Simulation summary

* β-Ga2O3 (C2/m), Fe on Ga's site next to Li on Ga's site, charge -1, spin 2, on the Ga site with 4 O at a mean 1.84 Å and the Ga site with 6 O at a mean 2.00 Å, about C1 symmetry, nucleus: O with 2 Ga at 1.84 to 1.85 Å and 1 Fe at 1.93 Å, 1.93 Å from the atom with the most spin: r2SCAN on HSE06 geometries (remark: in a test radical the isotropic part was over 25% off the all-electron value) ¹⁷O Fermi contact term -17.7 MHz, A_dip(¹⁷O) (A∥ = A_iso + 2A_dip) 1.93 MHz
* corundum (aluminium oxide), (Y_Al + Zn_Al) complex, charge +1, spin 1, about C1 symmetry, nucleus: O with 3 Al at 1.89 to 2.11 Å, with the most spin: r2SCAN on HSE06 geometries (remark: in a test radical the isotropic part was over 25% off the all-electron value) ¹⁷O Fermi contact term -41.3 MHz, A_dip(¹⁷O) (A∥ = A_iso + 2A_dip) -49.6 MHz
* α-quartz germanium oxide (P3₁21), (F_O + Hf_Ge) complex, charge 0, spin 1/2, about C1 symmetry, nucleus: O with 1 Ge at 1.73 Å and 1 Hf at 1.93 Å, 3.39 Å from the atom with the most spin: DD-PBE0 on HSE06 geometries (remark: this charge is never the stable one) ¹⁷O Fermi contact term -18.5 MHz, A_dip(¹⁷O) (A∥ = A_iso + 2A_dip) -1.83 MHz, electric quadrupole interaction constant eQV_zz/h of O-17 -5.65 MHz, integrated spin magnetization in the atom's Voronoi volume 0.027 electrons
* ordered Hf₀.₅Zr₀.₅O₂ (Pc), (Si_Hf + Oᵢ) complex, polar orthorhombic phase, Hf and Zr in alternate (001) planes, charge +1, spin 1/2, about C1 symmetry, nucleus: O with 1 Si at 1.80 Å, 2 Zr at 2.12 to 2.79 Å and 1 Hf at 2.31 Å, 2.49 Å from the atom with the most spin: PBEsol on HSE06 geometries (remark: this charge is never the stable one) ¹⁷O Fermi contact term -3.12 MHz, A_dip(¹⁷O) (A∥ = A_iso + 2A_dip) -3.77 MHz, electric quadrupole interaction constant eQV_zz/h of O-17 -2.87 MHz, integrated spin magnetization in the atom's Voronoi volume 0.022 electrons
* B1 magnesia, (Sc_Mg + Ti_Mg) complex, charge +1, spin 1, about C2v symmetry, nucleus: O with 5 Mg at 2.08 to 2.12 Å and 1 Ti at 2.16 Å, 2.16 Å from the atom with the most spin, mean of 2 alike: hybrid DFT (HSE06) ¹⁷O Fermi contact term 0.98 MHz, A_dip(¹⁷O) (A∥ = A_iso + 2A_dip) -1.14 MHz, integrated spin magnetization in the atom's Voronoi volume 0.037 electrons, l = 1 component of the spin population in the atom's PAW sphere 0.009 electrons
* monoclinic hafnium dioxide, (Ba_Hf + Liᵢ) complex, charge 0, spin 1/2, about C1 symmetry, nucleus: O with 1 O at 2.06 Å and 3 Hf at 2.13 to 2.30 Å, with the most spin: DD-PBE0 on HSE06 geometries (remark: this charge is never the stable one) ¹⁷O Fermi contact term -74.6 MHz, A_dip(¹⁷O) (A∥ = A_iso + 2A_dip) -97.7 MHz, electric quadrupole interaction constant eQV_zz/h of O-17 -8.70 MHz, integrated spin magnetization in the atom's Voronoi volume 0.593 electrons
* hexagonal lanthanum(III) oxide, Zn_La defect, charge 0, spin 1/2, about Cs symmetry, nucleus: O with 5 La at 2.70 to 2.80 Å and 3 O at 2.97 to 3.11 Å, with the most spin: hybrid DFT (HSE06) (remark: a lower, rearranged state exists) ¹⁷O Fermi contact term -39.6 MHz, A_dip(¹⁷O) (A∥ = A_iso + 2A_dip) -126 MHz, electric quadrupole interaction constant eQV_zz/h of O-17 -16.0 MHz, asymmetry of the EFG tensor 0.01, integrated spin magnetization in the atom's Voronoi volume 0.890 electrons, s contribution to the site's PAW-sphere spin magnetisation 0.012 electrons
* cubic yttrium(III) oxide, (Ge_Y + N_O) complex, charge -1, spin 1/2, on the Y site with 6 O at a mean 2.28 Å, about C1 symmetry, nucleus: O with 1 Ge at 1.95 Å and 3 Y at 2.31 to 2.48 Å, 1.95 Å from the atom with the most spin: r2SCAN on HSE06 geometries (remark: this charge is never the stable one; in a test radical the isotropic part was over 25% off the all-electron value) ¹⁷O Fermi contact term -81.4 MHz, A_dip(¹⁷O) (A∥ = A_iso + 2A_dip) -15.1 MHz
* zircon (ZrSiO₄), (V_O + V_O) complex, charge +1, spin 1/2, about C2v symmetry, nucleus: O with 1 Si at 1.63 Å and 2 Zr at 2.16 to 2.24 Å, 3.52 Å from the atom with the most spin, mean of 4 alike: hybrid DFT (HSE06) ¹⁷O Fermi contact term -2.91 MHz, A_dip(¹⁷O) (A∥ = A_iso + 2A_dip) -1.49 MHz, electric quadrupole interaction constant eQV_zz/h of O-17 -2.49 MHz, asymmetry of the EFG tensor 0.76, integrated spin magnetization in the atom's Voronoi volume 0.018 electrons, l = 1 component of the spin population in the atom's PAW sphere 0.006 electrons
* alpha-quartz silicon dioxide, Os_Si defect, charge +2, spin 1, about C2 symmetry, nucleus: O with 2 Si at 1.58 to 1.62 Å, 3.95 Å from the atom with the most spin, mean of 2 alike: DD-PBE0 on HSE06 geometries (remark: the ground state is unsure) ¹⁷O Fermi contact term -0.33 MHz, A_dip(¹⁷O) (A∥ = A_iso + 2A_dip) -0.53 MHz, electric quadrupole interaction constant eQV_zz/h of O-17 -5.60 MHz, integrated spin magnetization in the atom's Voronoi volume 0.004 electrons
* wurtzite ZnO (P63mc), Ag on Zn's site next to a vacancy of O, charge +2, spin 1/2, about Cs symmetry, nucleus: O with 3 Zn at 1.94 to 2.00 Å and 1 Ag at 2.04 Å, 2.04 Å from the atom with the most spin, mean of 2 alike: DD-PBE0 on HSE06 geometries ¹⁷O Fermi contact term -17.4 MHz, A_dip(¹⁷O) (A∥ = A_iso + 2A_dip) -22.8 MHz, electric quadrupole interaction constant eQV_zz/h of O-17 -2.24 MHz, integrated spin magnetization in the atom's Voronoi volume 0.135 electrons
* monoclinic zirconium oxide, Rh_Zr defect, charge +1, spin 1, about C1 symmetry, nucleus: O with 1 Rh at 2.14 Å and 3 Zr at 2.17 to 2.45 Å, 2.14 Å from the atom with the most spin: PBEsol on HSE06 geometries ¹⁷O Fermi contact term -1.32 MHz, A_dip(¹⁷O) (A∥ = A_iso + 2A_dip) -3.46 MHz, electric quadrupole interaction constant eQV_zz/h of O-17 -4.11 MHz, integrated spin magnetization in the atom's Voronoi volume 0.037 electrons
* tetragonal strontium titanium oxide (I4/mcm), Co_Ti defect, charge +1, spin 1, about C1 symmetry, nucleus: O with 1 Co at 1.85 Å, 1 Ti at 2.14 Å and 4 Sr at 2.69 to 2.76 Å, 1.85 Å from the atom with the most spin: PBEsol on HSE06 geometries (remark: a lower, rearranged state exists; some of the distortion may be the host's own) ¹⁷O Fermi contact term -2.07 MHz, A_dip(¹⁷O) (A∥ = A_iso + 2A_dip) 3.62 MHz, electric quadrupole interaction constant eQV_zz/h of O-17 -8.79 MHz, integrated spin magnetization in the atom's Voronoi volume -0.007 electrons
* wurtzite GaN (P63mc), Li on Ga's site next to O on N's site, charge +1, spin 1, about C1 symmetry, nucleus: O with 1 Li at 1.91 Å and 3 Ga at 1.95 to 1.98 Å, part of the defect, 3.45 Å from the atom with the most spin: PBEsol on HSE06 geometries ¹⁷O Fermi contact term 0.15 MHz, A_dip(¹⁷O) (A∥ = A_iso + 2A_dip) -0.36 MHz, electric quadrupole interaction constant eQV_zz/h of O-17 4.24 MHz, integrated spin magnetization in the atom's Voronoi volume 0.008 electrons
* HfSiO4 (I41/amd), Al on Si's site next to interstitial H, charge +1, spin 1/2, about C1 symmetry, nucleus: O with 1 Si at 1.63 Å and 2 Hf at 2.11 to 2.31 Å, 2.83 Å from the atom with the most spin: DD-PBE0 on HSE06 geometries ¹⁷O Fermi contact term -3.94 MHz, A_dip(¹⁷O) (A∥ = A_iso + 2A_dip) -4.13 MHz, integrated spin magnetization in the atom's Voronoi volume 0.021 electrons